Simulation summary

Task: estimate the rev-vdW-DF2//r2SCAN+rVV10 result for the reaction HfCl3* + F* → Hf vacancy + HfFCl3(g) at a top Hf atom (originally bonded to 5 F and 1 O) on amorphous-phase HfO2, θ(F) = 6.7 nm⁻² (1.19 nm² slab cell) (remark: not checked against measurements; a state may be metastable; one patch of a glass that a learned potential made; the surface is metastable, as it has a lower form).
Answer: etch product desorption energy 3.26 eV